When polar orthorhombic (Pca21) HfO2 with Gd on 12.5% of the cation sites and compensating vacancies on 3.12% of the O sites ((111) film at 0% biaxial strain, one quasi-random Hf28Gd4O62 cell) is calculated with r²SCAN+rVV10, the ECN(Gd) is 6.8, the average first-shell bond length of Gd is 2.319 Å, the ECN(Hf) is 6.5, the average first-shell bond length of Hf is 2.126 Å, the ECN(O) is 3.3 and the average first-shell bond length of O is 2.139 Å.